First-principles data

ordered In0.5Ga0.5P0.75As0.25(010) surface in Cm, thickness t = 4.0 Å
functional: HSE06
mean distance to the closest neighbouring atom: 2.360 Å
distance between the top and bottom atomic planes of the slab: 2.575 Å
minimum distance between any two atoms: 2.295 Å

IrAuSn4(101) surface in P4/mmm, thickness t = 15.0 Å
functional: r2SCAN
mean distance to the closest neighbouring atom: 2.756 Å
distance between the top and bottom atomic planes of the slab: 13.30 Å
minimum distance between any two atoms: 2.637 Å

NiCu2Al2 in Cm, (010) surface, 7.1 Å film
functional: r2SCAN
mean distance to the closest neighbouring atom: 2.465 Å
distance between the top and bottom atomic planes of the slab: 5.258 Å
minimum distance between any two atoms: 2.406 Å

Ba6Pd2Zn, film, in (11-20) orientation,, film thickness ~8 Å, plane indexed on the ordered lattice, Ca replacing the outermost Ba atoms
functional: PBEsol
mean distance to the closest neighbouring atom: 2.924 Å
thickness excluding van der Waals radii: 5.158 Å
nearest-neighbour distance from a substitution site to the rest of the slab: 2.780 Å

Pt3TeSe5 in R3, isolated sheet, 1-layer-thick film
functional: r2SCAN+D3(BJ)
mean distance to the closest neighbouring atom: 2.526 Å
thickness excluding van der Waals radii: 2.797 Å
cell parameter a: 6.465 Å

Mg4CuIn(001) surface in C2/c, thickness t = 9.9 Å
functional: r2SCAN
mean distance to the closest neighbouring atom: 2.668 Å
distance between the top and bottom atomic planes of the slab: 9.179 Å
minimum distance between any two atoms: 2.440 Å

TiNiAl2(001) surface in Cmcm, thickness t = 15.6 Å
functional: r2SCAN
mean distance to the closest neighbouring atom: 2.408 Å
distance between the top and bottom atomic planes of the slab: 14.96 Å
minimum distance between any two atoms: 2.342 Å

Sr2PdAg(110) surface in Fm-3m, thickness t = 10.6 Å
functional: r2SCAN
mean distance to the closest neighbouring atom: 3.076 Å
distance between the top and bottom atomic planes of the slab: 8.404 Å
minimum distance between any two atoms: 2.993 Å

YbGa2Al2(100) surface in I4/mmm, thickness t = 4.1 Å
functional: r2SCAN
remark: doubtful
mean distance to the closest neighbouring atom: 2.698 Å
distance between the top and bottom atomic planes of the slab: 2.327 Å
minimum distance between any two atoms: 2.594 Å

AgIn4 in I4/m, (110) surface, 14.6 Å film
functional: PBEsol
mean distance to the closest neighbouring atom: 2.887 Å
distance between the top and bottom atomic planes of the slab: 13.46 Å
minimum distance between any two atoms: 2.802 Å

Sc3Ag2Ga4(001) surface in C2/m, thickness t = 14.5 Å
functional: r2SCAN
mean distance to the closest neighbouring atom: 2.672 Å
distance between the top and bottom atomic planes of the slab: 12.81 Å
minimum distance between any two atoms: 2.520 Å

PdAu4Ag3(100) surface in I4/mmm, thickness t = 4.0 Å
functional: r2SCAN
mean distance to the closest neighbouring atom: 2.810 Å
distance between the top and bottom atomic planes of the slab: 2.510 Å
minimum distance between any two atoms: 2.771 Å

Heusler TiPd2Sn(110) surface, thickness t = 4.5 Å
functional: r2SCAN
mean distance to the closest neighbouring atom: 2.593 Å
distance between the top and bottom atomic planes of the slab: 2.571 Å
minimum distance between any two atoms: 2.517 Å

CsGeBiBr6(11-20) surface in P312, thickness t = 14.5 Å
functional: PBEsol
mean distance to the closest neighbouring atom: 2.811 Å
distance between the top and bottom atomic planes of the slab: 14.03 Å
minimum distance between any two atoms: 2.422 Å

Ag2In3Sn2(100) surface in C2/m, thickness t = 8.3 Å
functional: r2SCAN
mean distance to the closest neighbouring atom: 2.964 Å
distance between the top and bottom atomic planes of the slab: 8.139 Å
minimum distance between any two atoms: 2.790 Å

BaRh2B2(101) surface in I4/mmm, thickness t = 3.7 Å
functional: r2SCAN
mean distance to the closest neighbouring atom: 2.257 Å
distance between the top and bottom atomic planes of the slab: 2.207 Å
minimum distance between any two atoms: 1.981 Å